DFT results

Compound & Symmetry & Functional & Remark & net magnetic moment μ [Bohr magnetons per atom] \\
\hline
orthorhombic Sb$_3$AsTe$_6$ & Pmc2$_1$ & r2SCAN+rVV10 & - & 0.00 \\
rhombohedral Gd$_{15}$Bi$_{16}$InO$_{48}$ & R3 & DFT (r2SCAN) & the magnetic order is undecided & 0.09 \\
Cu2GeTeSe2 & Imm2 & r2SCAN+rVV10 & - & 0.00 \\
monoclinic PbTi$_9$O$_{20}$ & C2/m & DFT (r2SCAN) & - & 0.00 \\
monoclinic strontium magnesium tungstate & P2$_1$/c & r2SCAN+rVV10 & - & 0.00 \\
ErV3O9 & C2/c & DFT (r2SCAN) & 4f moments left out & 0.00 \\
tetragonal SrCuO$_2$ & - & DFT (r2SCAN) & - & 0.00 \\
murdochite-type Ni$_6$MnO$_8$ & - & r2SCAN+U+rVV10 & the magnetic order is undecided & 0.20 \\